Simulation summary

scalar-relativistic r²SCAN predicts that an isolated neutral Si–Te atom pair (lowest state found, impact parameter b = 0, vs. Ecm) (remark: not checked against measurements) has a minimum approach distance at an energy of 1 eV of 1.758 Å, a minimum approach distance at an energy of 3 eV of 1.700 Å, a minimum approach distance at an energy of 10 eV of 1.563 Å, a minimum approach distance at an energy of 30 eV of 1.350 Å, a minimum approach distance at an energy of 100 eV of 1.051 Å and a minimum approach distance at an energy of 300 eV of 0.801 Å.
scalar-relativistic r²SCAN predicts that an isolated pair of neutral Si and Re atoms (lowest electronic state found, relative to the separate atoms) (remark: not checked against measurements) has an interatomic potential at 0.25 Å of 9799.4 eV, an interatomic potential at 0.3 Å of 6239.1 eV, an interatomic potential at 0.35 Å of 4179.3 eV, an interatomic potential at 0.4 Å of 2907.7 eV, an interatomic potential at 0.45 Å of 2067.9 eV and an interatomic potential at 0.5 Å of 1490.2 eV.
r²SCAN-D4//PBE0-D3(BJ) predicts that the gas-phase reaction TeH(NEtMe) → TeH2 + MeN=CHMe (remark: not checked against measurements) has an enthalpy of reaction at 298 K of 19.4 kJ mol⁻¹.
rev-vdW-DF2//r²SCAN+rVV10 gives the reaction C6H13S* + H2O → HexSH + OH* at a full inhibitor layer of hexanethiol (bound by HexSH → C6H13S* + ½ H2; 6.1 per nm²) on bare W(110) (1.48 nm² cell) (remark: r2SCAN+rVV10 missed its lab check on layers' densities and losses; a higher saddle may lie on the way; an unconfirmed saddle; the reference surface relaxed to a lower form; the saddle may be that of another motion) a TS energy relative to separated reactants of 0.77 eV.
r²SCAN-D4/SMD//B3LYP-D4 gives the reaction of NH2OH, via its O atom, with the SiO2 cluster model Si(OH)F2-OSiH3 that breaks the Si–O bond in aqueous solution (3 added explicit waters, c(etchant) = 1 mol/L, along the associative path) (remark: this method missed its lab check) a ΔG‡ at 25 °C (maximum rise in G from the reactants or any prior on- or off-path minimum) of 57.1 kJ mol⁻¹ and a log10 of the pseudo-first-order Eyring rate constant per bond in s⁻¹ at 25 °C and 1 mol/L etchant of 2.8.
r2SCAN predicts that a Ga atom (bonded to 4 O; 3.91 Å from the defect) at an O vacancy (charge +2; the missing O was bonded to 2 In and 2 Zn; nearest metals Zn at 2.2 Å, In at 2.3 Å, In at 2.4 Å, Zn at 2.5 Å and Zn at 3.4 Å) in amorphous InGaZnO4 (remark: such values missed their lab check; a learned potential made the glass) has a NQCC C_Q for Ga-71 of 19.1 MHz and a ηQ of 0.45.
rev-vdW-DF2 predicts that Ti(CH3C(CH2)CH3)Cl3* → TiCl3* + CH3C(CH2)CH3* on the Al-terminated γ-TiAl(110) surface has a breaking Ti-C bond distance at the TS of 2.42 Å, a TS imaginary mode frequency with a frozen slab (absolute value) of 39 cm⁻¹, a net Bader charge on the adsorbate in the activated complex of -1.67 e and an E_ZPE(TS) − E_ZPE(IS) of -0.02 eV.
optB88-vdW//rev-vdW-DF2 predicts that the reaction Co(CH2CHCH2)(CO)3(g) + 2 SiH4(g) → CoSi2(s) + 3/4 CH3CHCH2(g) + 3/8 C2H4(g) + 3 CO(g) + 7/2 H2(g) (remark: this method missed its lab check, putting depositions too far uphill) has an electronic reaction energy ΔEr of 0.66 eV, a Gibbs free energy change at 200 °C for gaseous reactants and products each at 1 bar of -2.35 eV, a Gibbs free energy change at 300 °C for gaseous reactants and products each at 1 bar of -2.93 eV and a Gibbs free energy change at 400 °C for gaseous reactants and products each at 1 bar of -3.51 eV.
ωB97M-V without VV10//ωB97X-D3(BJ) gives gaseous InMe2(NH2) (name: amidodimethylindium) (remark: not checked against measurements) an electronic contribution to the mean static polarizability of 11.0 Å^3.
r²SCAN ΔSCF on r²SCAN+rVV10 geometries predicts that a Cl atom (bonded to Si; accepting 2 H bonds from O) of intact adsorbed SiH2Cl2 on a-Al2O3 (7.2 OH/nm²) (areal coverage of 0.90 per square nanometer) (remark: its lab check passed, but had no case like this; one small patch, and a learned potential made the glass; the surface is metastable, as it has a lower form; a bond of the surface opens) has a Cl 2p3/2 core-level binding energy (CLBE, from the surface's pre-adsorption vacuum level, aligned to one measured peak) of 203.55 eV.
r²SCAN+rVV10 on rescaled rev-vdW-DF2 geometries gives F in place of one Ir atom in the top plane of the stepped Ir(211) surface (F relaxes off the site) (remark: the same calculation in rev-vdW-DF2 missed its lab check on pure metals; metastable, as the impurity lies lower away from the site) a formation energy of substitutional F on the Ir site relative to HF(g) − 1/2 H2(g) and Ir(s) of 0.14 eV and a segregation energy relative to the equivalent site 4.6 Å below the surface (negative if this site is favored) of -4.22 eV.
rev-vdW-DF2 on r²SCAN+rVV10 geometries gives one Ga atom on free-standing monolayer 1H-MoS2 with two S vacancies, one in each face and as close as they can be (remark: the same calculation in r2SCAN+rVV10 missed its lab check) an Eb at the lowest-energy site, relative to the free atom (positive = bound) of 2.37 eV, a transition-state energy for penetration relative to the free atom of 0.76 eV, an energy of the lowest-energy site referenced to the adatom on the pristine sheet of -1.06 eV and a saddle-point energy for permeation through the sheet, relative to an adatom on the pristine sheet of 2.07 eV.
r²SCAN+rVV10 gives one Fe atom on free-standing monolayer GaSe with one Se vacancy in the upper face (where it lands from below) a net Bader charge of Fe of 0.40 e, a Hirshfeld spin population of Fe, N↑ − N↓ of 2.25 Bohr magnetons, a net spin moment of 2 Bohr magnetons, a shortest Fe–Se distance d_min of 2.37 Å and a shortest Fe–Ga distance d_min of 2.42 Å.
r²SCAN+rVV10 predicts that the etch step F2(g) → F (near the surface, with no covalent bond to it) + F (on the site's own Si), with none of the surface's bonds parted, where F isn't free, but shares its unpaired electron with O, 2.1 Å away (the first reaction of F2 near the Si-O back bond of (*O)3SiF) on α-cristobalite SiO2(101) with a single-silanol density of 4.9 × 10^14 cm⁻² (A = 1.63 nm² per surface cell) has a difference in zero-point energy between the transition state and the adsorbed state (TS minus adsorbed) of -0.05 eV, a zero-point energy correction to the transition-state energy, relative to the separated reactants of -0.03 eV and a ZPE correction to the adsorption energy before reaction of 0.02 eV.
PBEsol ΔSCF on HSE06 geometries predicts that a Si atom (bonded to 3 N at 1.75 to 1.77 Å and 1 Si at 2.46 Å; 1.8 Å from the defect's centre; 2.2 Å into the amorphous Si3N4 from the interface at the Ga face (0001) of GaN) at an N vacancy (charge +1; 1.5 Å into the amorphous Si3N4 from the interface at the Ga face (0001) of GaN) in a stack of Si3N4/GaN (polar faces) (remark: atoms' shifts narrowly missed their lab check; one small model of the interface; a bond of the stack has broken; the frozen core made Si's shifts 12% too large in test molecules) has a Si 2p chemical shift from the average binding energy in the bulk-like region of the amorphous Si3N4 in the absence of the defect of -0.26 eV, a Si 2p initial-state shift with respect to the average binding energy in the interior of the amorphous Si3N4 without the defect of 0.08 eV and a core-hole relaxation contribution to the Si 2p chemical shift vs. the defect-free a-Si3N4 interior average of -0.34 eV.
HSE06 gives a gold dopant on a hafnium site in monoclinic HfO2 (charge -2, spin 1/2, about C1 symmetry, nucleus: O with 4 Hf at 2.10 to 2.29 Å, 4.47 Å from the atom with the most spin) a Fermi contact hyperfine coupling a_iso of ¹⁷O of -5.40 MHz, a uniaxial hyperfine constant b of the oxygen-17 nucleus (A∥ = a + 2b) of -1.68 MHz, a ¹⁷O quadrupole coupling constant of -0.69 MHz, a quadrupolar asymmetry parameter ηQ of 0.34, an atomic spin population (Voronoi partitioning) of 0.010 electrons and a spin-up minus spin-down s occupation in the atom's PAW sphere of 0.001 electrons.
transition-state theory on r²SCAN+rVV10 gives H2O adsorbed on a full inhibitor layer of (dimethylamino)trimethylsilane (bound by SiMe3(NMe2) + H* → SiC3H9* + C2H7N; 3.9 per nm²) on amorphous Ta2O5 with 4.7 OH per nm² (1.27 nm² cell, gas at 10 Pa) (remark: this method missed its lab check on layers' densities and losses; one patch of a glass that a learned potential made; the slab has a lower form) a log10 of the equilibrium fractional coverage of the molecular (non-dissociated) precursor state at 250 °C, ignoring its reactions of -5.2.
r2SCAN gives Ni at the (10-12)[1-210] symmetric tilt grain boundary of hcp Ru (1 solute atom per 0.69 nm²) (remark: only its sign was checked against measurements) a ΔW_sep per solute atom (Rice-Wang), solute at the most stable site of either fracture surface, negative for embrittlement of -0.05 eV and a change in ideal work of separation per area, solute in its most stable free-surface site on either side of -0.01 J/m2.
ωB97M-V/SMD//B3LYP-D4 gives the third intermediate in the aqueous cleavage of the Si-N bond of Si(NH2)3-NH2 (a cluster model of silicon nitride) by HF with H3PO4 (3 further explicit waters, etchant at 1 mol/L, its parts already together, associative path; at this point: adduct) a Wiberg bond index of the Si–N bond to the leaving group of 0.44, an IAO-derived charge of the silicon center of 1.78 e and a partial charge on the leaving nitrogen from intrinsic atomic orbital analysis of -0.76 e.
rev-vdW-DF2 predicts that solid Zn(C10H18NO)2 (C10H18NO has SMILES CCC(CC)N=C(C)C=C(C)[O-]) (molecular crystal, space group P21/c, 4 formula units per primitive cell) has a mean Zn-O bond length of 1.973 Å, a mean Zn-N bond length of 2.004 Å, a shortest intermolecular C···H distance of 2.55 Å, a shortest intermolecular H···H distance of 2.13 Å, a shortest intermolecular O···H distance of 2.48 Å and a shortest intermolecular Zn···C distance of 4.12 Å.
r²SCAN-D4//ωB97X-D3(BJ) predicts that the gas-phase ion-pair formation e⁻ + SnCl3(NEt2) → SnCl3⁻ + NEt2⁺ (rearranged) + e⁻ (remark: not checked against measurements) has a thermochemical threshold at 0 K of 3.50 eV.
ωB97M-V/SMD//B3LYP-D4 predicts that the aqueous cleavage of the Si-O bond of Si(OSiH3)(OH)F-OSiH3 (a cluster model of SiO2) by water (3 further explicit waters, in pure water, associative path) (remark: this method missed its lab check) has a gas-phase electronic term ΔE‡_gas of the Gibbs energy of activation at 25 °C of 44.9 kJ mol⁻¹, an implicit solvation term in ΔG‡ (25 °C) of -37.2 kJ mol⁻¹, a zero-point component ΔE_ZPE of the Gibbs activation energy at 25 °C of 1.7 kJ mol⁻¹, a thermal enthalpy contribution to the Gibbs free energy of activation at 25 °C of -4.0 kJ mol⁻¹ and an entropy term (-TΔS) of the free energy barrier at 25 °C of 52.9 kJ mol⁻¹.
HSE06 (relaxed in HSE06) predicts that interstitial O2 in amorphous In-Ga-O (In:Ga = 1:1) (adjacent to a void, where the charge 0 state is a triplet O2 molecule with one O bound to In (2.44 Å) and one bound to no metal) (remark: a learned potential made the glass; not checked against measurements, and a related check on crystals missed; one site in one model) has a transition level ε(0/2-) measured down from the CBM of 0.84 eV, a transition level ε(0/1-) measured down from the CBM of 1.14 eV and a transition level ε(1-/2-) measured down from the CBM of 0.55 eV.
HSE06 predicts that one Ge adatom on unsupported puckered single-layer GeSe (remark: the same atoms are lower as another defect; such sites, shapes and spins missed their lab check) has a total spin magnetisation (q = +2) of 0.0 Bohr magnetons, a total spin magnetisation (q = +1) of 1 Bohr magnetons, a total spin magnetisation (q = 0) of 0.0 Bohr magnetons, a total spin magnetisation (q = -1) of 1 Bohr magnetons and a total spin magnetisation (q = -2) of 0.0 Bohr magnetons.